Simulation summary

the MoTc2Ti (221) surface in #225 was studied in r2SCAN+rVV10, where its surface energy per unit area equals 3.6 J m⁻².
the IrSiY (101) surface in #62 was studied in r2SCAN+rVV10, where its surface energy per unit area equals 1.5 J m⁻².
the CdHg2MgS4 (001) surface in #121 was studied in r2SCAN+rVV10, where its surface energy per unit area equals 0.3 J m⁻².
The (111) surface of Ba2PdGe3 in Fmmm was studied in r2SCAN meta-GGA, where its surface energy per unit area equals 0.6 J m⁻².
The (10-14) surface of Mg17Zn9NiO27 in R3m was studied in r2SCAN meta-GGA, where its surface energy per unit area equals 1.8 J m⁻².
Within r2SCAN+rVV10, the (110) surface of C4S6 in P21/c is found to have a surface energy per unit area of 0.2 J m⁻².
Within r2SCAN+rVV10, the (010) surface of Ag2ZnSnTe3S in Cm is found to have a surface energy per unit area of 0.5 J m⁻².
Within r2SCAN+rVV10, the (001) surface of Eu2Y in I4/mmm is found to have a surface energy per unit area of 0.6 J m⁻².
Within r2SCAN+rVV10, the CeHf2N4 (023) surface in #63 is found to have a surface energy per unit area of 1.9 J m⁻².
the Mn2Si2Y (105) surface in #139 was studied in r2SCAN meta-GGA, where its surface energy per unit area equals 1.8 J m⁻².
the Ca3Ga4Ni4 (321) surface in #217 (nonmagnetic calculation) was studied in r2SCAN meta-GGA, where its surface energy per unit area equals 1.3 J m⁻².
Within r2SCAN meta-GGA, the (001) surface of CaTaO2N in Pna21 is found to have a surface energy per unit area of 1.1 J m⁻².
The (101) surface of ErPt2Si2 in P4/nmm was studied in r2SCAN meta-GGA, where its surface energy per unit area equals 1.5 J m⁻².
the N2SnZr3 (20-21) surface in #194 was studied in r2SCAN meta-GGA, where its surface energy per unit area equals 1.6 J m⁻².
Within r2SCAN meta-GGA, the (100) surface of Cu9Al27As17PSe18 in Pmm2 is found to have a surface energy per unit area of 0.8 J m⁻².
the AgTe2Tl (102) surface in #129 was studied in r2SCAN meta-GGA (remark: perhaps lowered by a distortion), where its surface energy per unit area equals 0.3 J m⁻².
the indium tellurate (03-32) surface in #150 was studied in r2SCAN meta-GGA, where its surface energy per unit area equals 1.4 J m⁻².
the Ce2Co12P7 (20-21) surface in #174 was studied in r2SCAN meta-GGA, where its surface energy per unit area equals 1.9 J m⁻².
the Bi2O7Si2 (20-1) surface in #12 was studied in r2SCAN meta-GGA, where its surface energy per unit area equals 0.7 J m⁻².
Within r2SCAN meta-GGA, the (131) surface of Mn2B3 in Cmcm (no spin) is found to have a surface energy per unit area of 1.4 J m⁻².
Within r2SCAN meta-GGA, the Al4MgNi (212) surface in #51 (nonmagnetic calculation) is found to have a surface energy per unit area of 1.2 J m⁻².
Within r2SCAN meta-GGA, the Ba3MoN4 (021) surface in #61 is found to have a surface energy per unit area of 0.6 J m⁻².
Within r2SCAN+rVV10, the lithium zinc phosphide (111) surface in #216 (remark: may be polar) is found to have a surface energy per unit area of 0.9 J m⁻².
Within r2SCAN+rVV10, the SeTe3 (001) surface in #12 is found to have a surface energy per unit area of 0.2 J m⁻².